First-principles data

LDA predicts that Al4NiCoRu2 (P4/mmm, No. 123) has a density of states within about 0.2 eV of the Fermi level of 0.503 states/eV per atom. optPBE-vdW gives HgAg2GeSOTe2 (P1, No. 1) a volume of 25 Å³ per atom.